Calculated properties

Calculations on neutral interstitial O (O_i) in magnesium indium selenide (MgIn2Se4) in P-42m (28-atom simulation cell) with r2SCAN meta-GGA yield a largest shift of a host atom of 0.537 Å.
With DD-r²SCANH, we obtain for a neutral S-site vacancy (V_S) (site 5 of 8) in CaSb2S4 in P1 (28-atom simulation cell) a theoretical widest gap near the Fermi level of 2.067 eV and a theoretical gap between filled and empty levels of 2.067 eV.
Calculations on a neutral C-site vacancy (V_C) (next to 2 C) in yttrium dicarbide (YC2) in C2/m (24-atom simulation cell) with HSE06 hybrid DFT yield a density of states within about 0.4 eV of the Fermi level of 0.084 states/eV per atom.
With r2SCAN meta-GGA, we obtain for substitutional Mn on the Cu site (Mn_Cu) in AgCuHgSnS4 in I-4 (1 out of 8) (remark: doubtful: the moment doesn't fit the electron count, so bands are partly filled on this k-mesh) a net spin moment of the cell of 4.75 μB and a largest spin moment on one atom of 4.294 μB.
Calculations on substitutional As on the Sn site (As_Sn) in Y5Sn3 in P63/mcm (1 out of 12) with r2SCAN meta-GGA yield a density of states within about 0.4 eV of the Fermi level of 0.598 states/eV per atom.
Calculations on neutral interstitial C (C_i) in Ti6AuAs2 in P31m (27-atom simulation cell) with HSE06 hybrid DFT yield a density of states within about 0.4 eV of the Fermi level of 0.440 states/eV per atom.
Calculations on a neutral N interstitial in Ag14GaGe in Amm2 (32-atom cell) with DFT (PBEsol) yield a density of states within about 0.4 eV of the Fermi level of 0.277 states/eV per atom.
With DFT (PBEsol), we obtain for substitutional Fe on the Mn site (Fe_Mn) (8-fold site) in Ti2WMn3 in P4/mmm (16.7% Fe-doped) a net spin moment of the cell of 0.000 μB and a largest spin moment on one atom of 0.000 μB.
Calculations on a neutral Ge vacancy (site 3 of 3) in Sn3SiGe4 in Amm2 (32-atom cell, from the pure elements) with vdW-DF3-opt1 (remark: doubtful: it includes the strain energy of another functional's geometry) yield a formation energy of 1.32 eV.
Calculations on HfIrSn in F-43m with DFT (PBEsol) (remark: without LO-TO splitting) yield a highest zone-center phonon of 158 cm-1.
Calculations on the (100) surface of YZrGe in P4/nmm (8.3 Å film) with r²SCAN+SOC yield a work function of 3.43 eV.
With HSEsol, we obtain for La2PdO2 in I4/mmm a theoretical band gap of 0.38 eV.
Calculations on Mg3IrCu2 in P-3m1 with SevenNet-l3i5 (machine-learned potential) yield a volume of 15.3 Å³/atom.
With TASK, we obtain for the (1 1 0) surface of RhPdZnGa in P4mm (film 10.7 angstroms in thickness) a theoretical band gap of 0.00 eV.
Calculations on substitutional O on the F site (O_F) (site 3 of 4) in NaVF4 in P21/c (1 out of 32) with HSE06 hybrid DFT (remark: doubtful: it includes the strain energy of another functional's geometry) yield a substitution energy of 1.80 eV.
With PET-OMAD-S (machine-learned potential), we obtain for La2Rh2Bi in P4/mbm (remark: without LO-TO splitting) a highest zone-center phonon of 140 cm-1.
Calculations on Au4In3Sb in Pmm2 with MS0 yield a density of states within about 0.4 eV of the Fermi level of 0.320 states/eV per atom.
With DFT (PBEsol), we obtain for the (1 1 0) surface of Zr2CoGa in P21/m (film 9.1 angstroms in thickness) a density of states within about 0.2 eV of the Fermi level of 1.054 states/eV per atom.
With r2SCAN meta-GGA, we obtain for the (1 0 0) surface of TaPtNiCu in I-4m2 (film 3.8 angstroms in thickness) a surface energy of 2.41 J/m2.
Calculations on the (11-20) surface of InSnSb in P3m1 (film 6.4 angstroms in thickness) with DFT-LDA yield a work function of 4.17 eV.
Calculations on the (1 0 0) surface of Zr3Cu4Al2 in C2/m (film 8.7 angstroms in thickness) with DFT-LDA yield a density of states within about 0.2 eV of the Fermi level of 0.819 states/eV per atom.
Calculations on V4Pd in Fmmm with r²SCAN+D3(BJ)-ATM yield a volume of 13.4 Å³/atom.
Calculations on the (11-20) surface of CsMnInCl6 in P312 (film 9.8 angstroms in thickness) with DFT (PBEsol) yield a largest spin moment on one atom of 4.422 μB.
With DFT-LDA, we obtain for substitutional S on the As site (S_As) (8-fold site) in CsMg4As3 in P4/mmm (1 out of 12) a theoretical widest gap near the Fermi level of 1.119 eV and a theoretical gap between filled and empty levels of 0.000 eV.